Simulation summary

According to DFT (r2SCAN), arsenic incorporated on the gallium sublattice (As_Ga) in monoclinic Ga2O3 (at the Ga site with 4 O neighbors (average distance 1.84 Å), spin moment 0 μB in the +2 charge state and 1 μB in the +1 charge state) (remark: one charge is never the lowest (negative U); such values missed their lab check) has a ΔE_rel at q = +2, initial geometry q = +1 of 1.92 eV, a S (q = +2, from the q = +1 geometry) of 41, an effective mode energy in charge state +2, one-dimensional +2/+1 configuration coordinate of 44 meV and an effective mode energy in charge state +1, one-dimensional +2/+1 configuration coordinate of 41 meV.
At the HISS level, the germanium-magnesium pair (Ge_Si–Mg_Si) in 4H-SiC (Si_h–Si_k site pair, M(q = 0) = 2 μ_B, M(q = -1) = 1 μ_B) (remark: the pair isn't bound at some charges; such values missed their lab check) shows a ΔE_rel at q = 0, initial geometry q = -1 of 0.41 eV, a S (q = 0, from the q = -1 geometry) of 5.7, an effective mode energy in charge state 0, one-dimensional 0/-1 configuration coordinate of 64 meV, a ΔE_rel at q = -1, initial geometry q = 0 of 0.46 eV, a S (q = -1, from the q = 0 geometry) of 6.0 and an effective mode energy in charge state -1, one-dimensional 0/-1 configuration coordinate of 69 meV.
According to DFT (r2SCAN), the vacancy-vacancy pair (V_O–V_Zr) in ZrHfO4 (space group Pc, monoclinic) (O site, CN = 2 Hf + 2 Zr, ⟨d⟩ = 2.19 Å, M = 0 μB (q = +2) and 1 μB (q = +1), metastable geometry for q = +1) (remark: a lower electronic state was found; such values missed their lab check) has a ΔE_rel at q = +2, initial geometry q = +1 of 1.50 eV.
At the DD-r²SCAN level, chlorine incorporated on the phosphorus sublattice (Cl_P) in GaP (net spin moment: 1 μB for charge +1, 0 μB for charge 0) (remark: one charge is never the lowest (negative U); such values missed their lab check) shows a ΔE_rel at q = 0, initial geometry q = +1 of 0.54 eV.
According to HISS, the oxygen vacancy (V_O) in θ-Al2O3 (at the O site with 3 Al neighbors (average distance 1.83 Å), spin moment 0 μB in the +2 charge state and 1 μB in the +1 charge state) (remark: one charge is never the lowest (negative U); such values missed their lab check) has a ΔE_rel at q = +2, initial geometry q = +1 of 2.61 eV and a ΔE_rel at q = +1, initial geometry q = +2 of 2.37 eV.
According to DFT (r2SCAN), arsenic incorporated on the selenium sublattice (As_Se) in ZnSe (net spin moment: 1 μB for charge 0, 0 μB for charge -1) (remark: from an extrapolated curve; such values missed their lab check) has a ΔE_rel at q = 0, initial geometry q = -1 of 0.17 eV and a S (q = 0, from the q = -1 geometry) of 11.
At the DFT (r2SCAN) level, interstitial Zr in monoclinic ZrO2 (space group P21/c) (net spin 0 μB at charge 0 and 1 μB at charge -1, in a metastable form at charge 0) (remark: from an extrapolated curve; such values missed their lab check) shows a ΔE_rel at q = -1, initial geometry q = 0 of 0.81 eV.
According to DD-r²SCAN, the fluorine-vacancy pair (F_O–V_O) in α-quartz SiO2 (M_tot = 1 μ_B at q = +2, M_tot = 0 μ_B at q = +1, metastable state at q = +2) (remark: one charge is never the lowest (negative U); the pair isn't bound at some charges; such values missed their lab check) has a ΔE_rel at q = +2, initial geometry q = +1 of 2.15 eV, a S (q = +2, from the q = +1 geometry) of 92, an effective mode energy in charge state +2, one-dimensional +2/+1 configuration coordinate of 20 meV, a ΔE_rel at q = +1, initial geometry q = +2 of 3.32 eV, a S (q = +1, from the q = +2 geometry) of 72 and an effective mode energy in charge state +1, one-dimensional +2/+1 configuration coordinate of 43 meV.